crystal, symmetry, system, method, remark, result
Mg4RbSb3, "P4/mmm, no. 123", -, r2SCAN+rVV10, without LO-TO splitting, ω_max(Γ) 280 cm^-1
FeCaOSe, "Pnma, no. 62", for T = 300 K, DFT-r2SCAN, -, lattice contribution to the thermal conductivity 4.9 W/mK; lattice thermal conductivity without isotope scattering 5.0 W/mK; κ_L at 100 nm grain size 3.0 W/mK; phonon thermal diffusivity 2.5 mm²/s; isochoric heat capacity Cv 1.95 MJ/(m³ K); heat-capacity-weighted anharmonic linewidth (% of frequency) 1.7
SmCsS2, "R-3m, no. 166", -, r2SCAN+rVV10 and r2SCAN, -, wavenumber ν̃ of the most intense IR line 168 cm^-1; integrated intensity of the strongest infrared absorption band 1190 km/mol; total intensity of the IR-active modes 1523 km/mol; frequency of the highest polar LO mode 287 cm^-1
Cs2P2Se6, Immm, -, r2SCAN+rVV10, -, mean vibrational wavenumber of the Cs sublattice 58 cm^-1; mean vibrational wavenumber of the P sublattice 368 cm^-1; mean vibrational wavenumber of the Se sublattice 124 cm^-1
InBa3Cl3F6, "P63/m, no. 176", -, DFT-r2SCAN, -, "frequency-pressure slope of the highest phonon mode 4.4 cm-1/GPa; mode gamma of the highest-energy phonon 0.46; lowest mode Grüneisen parameter γ_i, excluding modes below 50 cm-1 0.1; volumetric elastic modulus 48 GPa"
Ta2NiTe2O10, "P-1, no. 2", -, r2SCAN+U, without LO-TO splitting, ω_max(Γ) 845 cm^-1
NiBa4SbO8, "Cmmm, no. 65", for T = 300 K, r2SCAN+U, -, lattice thermal conductivity along the a axis 5.2 W/mK; κ_lat (b axis) 3.8 W/mK; lattice part of the thermal conductivity along c 5.3 W/mK
ordered ZnSiAs1.5P0.5, "C2, no. 5", -, HSE06 + spin-orbit coupling, -, intrinsic electron or hole concentration at 900 K 1.2e+15 cm⁻³